- CuHg2GaS4 in I-4, #82, temperature: 300, mass of: Ga, mass: 291.0: Boltzmann equation in r²SCAN, with Ga's mass set to 291 coherence fraction κC/(κP + κC) at 300 K from r2SCAN BTE calculations with one element's mass modified 10.85 %, r2SCAN BTE 4ph share of heat-carrying phonon scattering at T = 300 K with mass substitution on one element 33.8 %, mean free path above which phonons carry half of the heat at 300 K (Boltzmann transport equation, r²SCAN, altered mass for one element) 37.8 nm, BTE-calculated LTC along the a axis at 300 K using r2SCAN with one element assigned a different mass 1.08 W/(m·K), b-axis lattice thermal conductivity at 300 K (BTE, r2SCAN) with the atomic mass of one element changed 1.08 W/(m·K), κL along c at 300 K (r2SCAN BTE, mass of one atomic species changed) 1.08 W/(m·K)